At the rev-vdW-DF2 level, F in place of one W atom 2.2 Å below the W(110) surface (remark: this method missed its lab check on pure metals) shows a F_W defect formation energy with chemical potentials fixed by gas-phase HF minus ½ H2 for F and the elemental solid for W of 4.07 eV and an E_seg (vs. equivalent site 4.4 Å deep, negative when this site is preferred) of -0.54 eV.
According to r²SCAN+rVV10, Hf-doped wurtzite Al0.75Sc0.25N with Hf on 6.25% of cation sites and charge-compensating vacancies on 2.08% of cation sites ((0001) film, -2% biaxial strain, one Al32Sc12Hf3N48 SQS) (remark: not checked against measurements) has an open-circuit LA velocity along c, v_L^D of 8.48 km/s.
According to r²SCAN+rVV10//rev-vdW-DF2, the formation of cyclo[CCCH2CCHCHCHCH]* and H* from cyclo[CCH2CCHCHCHCHCH]* on the Si termination of PtSi(011) (lattice constants b < a < c) (remark: not checked against measurements) has a reaction energy with each species adsorbed separately of 0.32 eV.
At the HSE06 ΔSCF on r²SCAN+rVV10 geometries level, a surface O atom (bonded to H and Zn; accepting an H bond from O; 0.2 Å above the adsorbate-free surface's top heavy atom) beside the adsorbed product of the step O-H* + ZrCl4 → O-ZrCl3* + HCl on hydroxylated wz-ZnO(0001) (5.6 μ-OH nm⁻²) (adsorption density 0.92 nm⁻²) (remark: its lab check passed, but had no case like this; the slab has an unscreened polarization field; the slab's own field lowers the top's lines by roughly 0.2 eV against the substrate's; the product may have lower forms) shows an O 1s binding energy (referenced to the vacuum level of the adsorbate-free surface, calibrated to one measured line) of 534.04 eV and an O 1s CLS relative to the substrate component of 0.92 eV.
According to DFT-PBEsol, HfO2 (polar orthorhombic, No. 29) doped with Al and V on 6.25% and 6.25% of the cation sites respectively (zero external stress, one Hf28Al2V2O64 SQS supercell, one domain, index 1 for the long axis and 3 for the polar axis, pointing along P relative to fluorite) (remark: not checked against measurements) has an elastic constant C11 of 257 GPa, an elastic constant C22 of 365 GPa, an elastic constant C33 of 358 GPa, an elastic constant C23 of 124 GPa, an elastic constant C13 of 70 GPa and an elastic constant C12 of 110 GPa.
According to r²SCAN-D4/SMD//B3LYP-D4, the aqueous cleavage of the Si-N bond of Si(CH3)(NH2)2-NHSiH3 (a cluster model of SiCN) by acid hydrolysis with H3O⁺ (3 further explicit waters, etchant at 1 mol/L, associative path) (remark: this method missed its lab check) has a G_rel of the reactant complex (RC) at 25 °C, with the infinitely separated reactants set to zero of -24.6 kJ mol⁻¹, a relative Gibbs energy of TS1 (Si-O formation, 25 °C, separated reactants taken as zero) of -5.8 kJ mol⁻¹, a ΔG for forming the first intermediate, an adduct, from the separate reactants at 25 °C of -20.9 kJ mol⁻¹, a Gibbs free energy of the second intermediate (adduct) relative to the separated reactants at 25 °C of -14.7 kJ mol⁻¹, a TS3 free energy referenced to the free reactants (H transfer, 25 °C) of -8.5 kJ mol⁻¹ and a Gibbs free energy of the third intermediate (adduct) relative to the separated reactants at 25 °C of -50.4 kJ mol⁻¹.
At the r²SCAN-D4//ωB97X-D3(BJ) level, the gas-phase dissociative electron attachment e⁻ + AcOtBu → tBu⁻ + OAc (parent molecule: tert-butyl acetate) (remark: not checked against measurements) shows a thermochemical threshold E_th(0 K) of 3.40 eV.
According to rev-vdW-DF2, the step MoO2I2* + Al* → MoO2I* + AlI* on Mo(321) with a preadsorbed Al coverage of 5.4 nm⁻² (periodic surface cell of 1.11 square nanometres) (remark: this method missed its lab check on clean surfaces' barriers) has a transition-state energy relative to that on the clean surface, both referenced to the gas phase of 1.54 eV.
At the DFT (r2SCAN) level, an O atom (neighbours Zn at 1.87 Å (which has 4 O), Zn at 1.90 Å (3 O), Zn at 1.91 Å (4 O); 2.73 Å from the defect) at an O vacancy (charge +1; the missing O was bonded to 4 Zn; nearest metals Zn at 1.9 Å, Zn at 2.0 Å, Zn at 2.8 Å, Zn at 2.9 Å and Zn at 3.2 Å) in amorphous phase of In-Ga-Zn-O with 1:3:6 cation stoichiometry (remark: a learned potential made the glass; this form is never the stable one in HSE06) shows a s-orbital spin population in the atom's PAW sphere of 0.006 electrons and a p-electron spin moment of the atom within its PAW sphere of 0.069 electrons.
At the r²SCAN+rVV10 level, the copper (111) surface with a quarter of its top-layer atoms replaced by manganese (remark: the added element's arrangement is assumed) shows a work function Φ of 4.67 eV.
According to PBE0-D3(BJ) on r²SCAN+rVV10 geometries, the reaction Si-C + NH3 → Si-NH2 + H-C of one molecule with one Si-C bond in amorphous SiBCN with 8 at.% H (Si28B24N54C8H10 model) (single typical site: bond length 1.88 Å, Si under attack with 3 N and 1 C neighbors, departing C with 1 B and 3 Si neighbors and angles to the bond of 77°, 99° and 115°) (remark: the glass is a bond-switching model; this glass's gap and easiest reactions may be those of defects) has a calculated E_g (Γ point, unreacted cell without the molecule) of 3.95 eV, a calculated supercell band gap at Γ with the unreacted molecule nearby of 4.22 eV and a calculated Γ-point band gap of the product supercell of 4.07 eV.
At the PBEsol on rescaled r²SCAN geometries level, a free-standing 1.49 nm diameter [111] nanowire of NiAl [Pm-3m] (74 atoms per repeat, as Al37Ni37, 300 K, current along the wire) (remark: not checked against measurements) shows a ballistic conductance G with a rigid -0.2 eV shift of the Fermi level of 14.0 G₀, a ballistic conductance G with a rigid -0.1 eV shift of the Fermi level of 18.6 G₀, a ballistic conductance G with a rigid +0.1 eV shift of the Fermi level of 18.3 G₀ and a ballistic conductance G with a rigid +0.2 eV shift of the Fermi level of 16.0 G₀.
According to r²SCAN+rVV10//rev-vdW-DF2, cleavage of adsorbed cyclo[CH(SiCl)CHCHCHCH] into adsorbed cyclopentadienyl and adsorbed SiCl on the Si-terminated TaSi2(10-12) surface (remark: the same calculation in rev-vdW-DF2 missed its lab check) has a barrier height from the adsorbed reactant to the transition state of 0.80 eV.
At the r²SCAN+rVV10 level, the reaction Al* + NMe3(g) → Al(NMe3)* at the added Al atom (originally bonded to 5 F) on α-AlF3(01-12) + 1 AlF3 (in-plane supercell area: 1.92 nm2) (remark: not checked against measurements; a state may be metastable) shows a reaction energy for uptake of the ligand of -1.23 eV.
According to ωB97M-V with measured sublimation enthalpies, the reaction Rh(EtCp)(chd)(g) + 9/4 CH3OH(g) → Rh(s) + 13/2 C2H4(g) + 9/4 CO(g) (chd: 1,3-cyclohexadiene) (remark: this method missed its lab check) has a reaction enthalpy ΔH at T = 298 K of 3.46 eV.
According to PBE0-D3(BJ), the gas-phase reaction Ru(PhEt)(chd) → Ru(chd) + PhEt (PhEt: ethylbenzene, chd: 1,3-cyclohexadiene) (remark: not checked against measurements) has a reaction enthalpy at 298 K of 304.5 kJ mol⁻¹ and a ΔS_rxn (298 K, 1 bar) of 202 J/(mol K).
At the ωB97M-V//ωB97X-D3(BJ) level, dissociative electron attachment to gas-phase PtO2 yielding O⁻ and PtO (remark: not checked against measurements; unsure, as CCSD(T) disagrees) shows a thermochemical threshold E_th(0 K) of 2.87 eV.
According to r²SCAN+rVV10//rev-vdW-DF2, the reaction Mo((CH3)3CN)(NH3)* → Mo((CH3)3CN)(NH2)* + H* on Mo/N-terminated β-Mo2N(001) (remark: this method puts whole depositions too far uphill; the program warned about an electronic state) has a reaction energy with each species adsorbed separately of -1.50 eV.
At the hybrid DFT (HSE06) level, a pair made of P incorporated on the Si sublattice and C incorporated on the Si sublattice in beta-silicon nitride (lowest-energy configuration for each charge state) (remark: not checked against measurements) shows a ΔE_form at ε_vol = -1.5% (hydrostatic), q = +1, E_F at VBM of -196 meV, a ΔE_form at ε_vol = +1.5% (hydrostatic), q = +1, E_F at VBM of 182 meV, an E_form(ε_biax = -2%) − E_form(ε_biax = 0), (001) plane, q = +1, E_F = E_V of -129 meV, an E_form(ε_biax = +2%) − E_form(ε_biax = 0), (001) plane, q = +1, E_F = E_V of 15 meV, a formation energy at -1% strain under [100] uniaxial stress relative to the unstrained crystal, charge state +1, energetically most favourable orientation, Fermi level at the valence band maximum of -107 meV and a formation energy at +1% strain under [100] uniaxial stress relative to the unstrained crystal, charge state +1, energetically most favourable orientation, Fermi level at the valence band maximum of -67 meV.
At the DFT-PBEsol level, an atom of arsenic in place of silicon at the coincidence boundary between the Si-terminated (111) face of CoSi2 and (0001)-oriented β-Si3N4 (1 solute per 0.49 nm², 4:1 surface unit cell match, twist angle 0°, Si3N4 strain -1.2% and -1.2%) (remark: not checked against measurements; an idealized interface, with no sites tried inside the Si3N4) shows an E_seg,min (from a substitutional site in bulk CoSi2, negative if bound) of -0.13 eV.
At the PBEsol ΔSCF on r²SCAN+rVV10 geometries level, a C atom (in C2H5; bonded to 2 H and C, and to Si of the surface) of reacted GaEt3 (split into C4H10ClGa (with Cl from the slab, with no bond to the surface) and C2H5 (on Si)) on Si(100)-(2×1) with the dangling bond of every dimer atom saturated by one Cl (adsorption density 0.85 nm⁻²) (remark: its lab check passed, but had no case like this; other products may be lower) shows a C 1s binding energy (referenced to the vacuum level of the adsorbate-free surface, calibrated to one measured line) of 289.21 eV.
At the r²SCAN+rVV10 level, oxygen-deficient wurtzite Zn0.67Mg0.33O (2.08% of O sites vacant, no charge compensation) (fully relaxed Zn32Mg16O47 supercell, one special quasi-random structure) (remark: this method missed its lab check) shows a high-frequency dielectric constant perpendicular to the c axis of 3.77 and an ε_∞ parallel to c of 3.83.
According to a collision-limit estimate on PBE0-D3(BJ) with Lindemann falloff, the gas-phase reaction SiCl3OH → SiCl3O + H (remark: not checked against measurements) has a common logarithm of an upper bound to k in s⁻¹ at 300 °C, N2 bath gas at 100 Pa of -28.6.
According to HISS + transition-state theory with a kT/h prefactor, near-interface O vacancy in Al2O3/GaN(0001) (1.1 Å into the amorphous Al2O3 from interface 1, the Ga face, (0001), of GaN against Al2O3, total charge 0, reaction: the O vacancy + H2 → 2 H on its cations) (remark: one path at one site in one model; not checked against measurements) has a common logarithm of the forward rate coefficient in s⁻¹, with zero-point correction, at 125 °C of 7.7, a common logarithm of the forward rate coefficient in s⁻¹, with zero-point correction, at 400 °C of 10.0, a log10 of the reverse-reaction rate per second with zero-point vibrational energy correction, 125 °C of -15.1 and a log10 of the reverse-reaction rate per second with zero-point vibrational energy correction, 400 °C of -3.4.
At the DFT (r2SCAN) level, a Zn atom (bonded to 6 O; to 4 O without the defect; 3.93 Å from the defect) at an O vacancy holding one H (charge -1; as H on metal; the missing O was bonded to 1 In and 2 Ga; nearest metals Ga at 1.5 Å, Ga at 1.7 Å, In at 2.7 Å, Zn at 3.1 Å and In at 3.5 Å) in amorphous phase of In-Ga-Zn-O with 1:3:2 cation stoichiometry (remark: not checked against measurements; a learned potential made the glass; metals trap two of the electrons, and in HSE06 such forms are almost never as stable as charge +1; without the cell's charged background, about 0.2 eV higher per unit of positive charge; with the core hole its sign may differ) shows an initial-state contribution to the Zn 1s binding energy shift from the average over Zn atoms in the defect-free film of 0.41 eV and a Zn 1s BE shift (initial state only, same atom, defective minus pristine) of -0.13 eV.
According to r²SCAN+rVV10, the reaction Ta-O + HF → Ta-F + H-O of one molecule with one Ta-O bond in amorphous Ta2O5 network (single reaction site picked for a low TS: breaking bond 2.06 Å, first shell of attacked Ta 5 O, first shell of leaving O 2 Ta, angle at leaving atom 139°) (remark: this method missed its lab check on reaction energies; a learned potential made the glass; other bonds change too; the search is unsure in glasses with a metal; the attacked bond doesn't fully break) has a Gibbs free energy of reaction at 25 °C with each gas at 1 bar of -0.39 eV, a Gibbs free energy of reaction at 400 °C with each gas at 1 bar of 0.18 eV and a Gibbs free energy of reaction at 900 °C with each gas at 1 bar of 0.91 eV.
According to transition-state theory on HSE06-D3(BJ)//r²SCAN+rVV10, SiH4 adsorbed on Ge(100)-(2×1), with one H on each dimer atom (1.28 nm² cell, gas at 10 Pa) (remark: not checked against measurements) has a log10 of the equilibrium fractional coverage by the intact molecule at 250 °C, ignoring reactions of -7.2.
At the optB88-vdW//rev-vdW-DF2 level, SiH2Cl2/NiSi(111) (Ni/Si termination, Cp precoverage 1.9 nm⁻²) (periodic surface cell of 1.54 square nanometres) (remark: the same calculation in rev-vdW-DF2 missed its lab check on clean surfaces; an adsorbed state may be short-lived) shows a chemisorption or physisorption energy (negative if bound) of -0.58 eV.
At the rev-vdW-DF2 level, adsorbed SiCl3 on Si-terminated Mo3Si(110) shows a net QTAIM charge on the adsorbate of -0.47 e, a work function shift on adsorption at 1 adsorbate per 1.35 nm² of 0.54 eV and a highest-frequency harmonic mode of the adsorbate of 482 cm-1.
According to ωB97M-V//ωB97X-D3(BJ), the gas-phase dissociative electron attachment e⁻ + (CH2SiCl2)2 → C2H3Cl4Si2⁻ (SMILES Cl[Si]1(Cl)[CH][Si](Cl)(Cl)C1) + H (parent molecule: 1,1,3,3-tetrachloro-1,3-disilacyclobutane) (remark: not checked against measurements) has a thermochemical threshold E_th(0 K) of 0.97 eV.
At the HSE06 on r²SCAN geometries level, an O atom (neighbours Ga at 1.81 Å (which has 3 O), Ga at 1.91 Å (4 O), In at 2.22 Å (5 O); 3.14 Å from the defect) at an O vacancy (charge +2; the missing O was bonded to 1 In and 1 Ga; nearest metals In at 2.4 Å, Ga at 2.5 Å, In at 3.0 Å, Ga at 3.3 Å and Zn at 3.3 Å) in low-density a-InGaZnO4 model with ρ = 4.75 g·cm⁻³ (remark: such values missed their lab check; a learned potential made the glass; includes a lasting rearrangement of the glass) shows a ¹⁷O quadrupolar coupling constant C_Q of 5.21 MHz and a quadrupolar asymmetry parameter η_Q of 0.52.
At the one-shot HSE06 on r²SCAN+rVV10 orbitals and geometries level, a vacuum-separated ZrO2 (001) slab containing 6 cation planes and constructed from the non-centrosymmetric orthorhombic structure (space group Pca2_1) (polar axis ∥ c, per 1×2 cell (53 Å²): 2 adsorbed OH⁻ (+P face), 2 adsorbed H⁺ (−P face), 1 Ti_Zr (outermost cation layer, −P face)) (remark: not checked against measurements) shows a dopant solution energy (rutile TiO2 consumed, monoclinic ZrO2 formed) of -0.343 eV per Ti.